First-principles data

Ti3WPd2 [#65] | r2SCAN | d_max from Pd to its first coordination shell: 3.215 angstrom